First-principles data

Crystal; Case; Method; Remark; Electrostatic potential step Δφ across the slab (vacuum above minus below) [mV]; Interlayer C-mode frequency (rigid-layer approximation) [cm^-1]; ω_LBM (rigid layers) [cm^-1]
vertically stacked bilayer of HfSSe over HfSe2 (HfSSe ordered Se-Hf-S from below) in AbC AbC stacking; site order bottom to top, uppercase = anion, coherently strained layers; rev-vdW-DF2; not checked against measurements; 37.5; 16.2; 29.3